Q: What does GGA-PBEsol give for Mn3WV8 (P-4m2)?
A: The energy of mixing from WV2 and MnV2 in the Fd-3m structure is 29.66 meV/atom, the Poisson's ratio (Hill average) is 0.327, the longitudinal speed of sound in a polycrystal is 5.956 km/s, the transverse speed of sound in a polycrystal is 3.021 km/s and the elastic Debye temperature is 428.4 K.

Q: What does BEEF-vdW give for ordered Mg0.5Cd0.5S (P3m1)?
A: The calculated smallest direct gap is 1.999 eV.